| Crystal | Symmetry | Case | Method | Calculated band gap [eV] |
|---|---|---|---|---|
| L12 TiIr3 | Pm-3m | -1% biaxial strain in the (001) plane | DFT (PBEsol) | 0.00 |
| MgZn2Sb2 | C2/m | - | HISS | 0.00 |